Task: estimate the HSE06 result for Hf3S2Se3Te [P3m1] (remark: doubtful: it includes the strain energy of another functional's geometry).
Answer: E_form -1.49 eV/atom

Q: What does HSE06 give for ordered Al0.5In0.5Zr2C [P-6m2]?
A: The E_form is -0.83 eV/atom.

Q: What does SCAN give for IrSiGe [Pmn21] (remark: doubtful: it includes the strain energy of another functional's geometry)?
A: The E_form is -0.39 eV/atom.

Task: estimate the SevenNet-0 (machine-learned potential) result for IrMn3Hf2 [R-3m] (remark: not the ground state; doubtful: it relaxed to a cell whose proportions differ from the given one's by over 8%).
Answer: E_form -0.40 eV/atom

Task: estimate the HSE06 result for CsRbK2BeAs2 [R3m].
Answer: E_form -0.46 eV/atom

Task: estimate the PBEsol result for Al2Ni3Co [P2/m].
Answer: E_form -0.41 eV/atom

Task: estimate the r2SCAN+SOC result for Ag3AsS2Te2 [C2] (remark: doubtful: it includes the strain energy of another functional's geometry).
Answer: E_form -0.08 eV/atom

Task: estimate the PET-OMAD-S (machine-learned potential) result for Sc6B2InSn [Fm-3m].
Answer: E_form -0.54 eV/atom

Q: What does PET-OMat-S (machine-learned potential) give for ScAuAg2 [I4/mmm]?
A: The E_form is -0.38 eV/atom.

Q: What does rVV10 give for Hg2At3Br [Cm]?
A: The E_form is -0.41 eV/atom.

Q: What does LDA give for Ga3CoY2 [Cm] (remark: doubtful: it includes the strain energy of another functional's geometry)?
A: The E_form is -0.62 eV/atom.

Task: estimate the HSE06 result for ZnHg2Sn2S5 [R3m].
Answer: E_form -0.30 eV/atom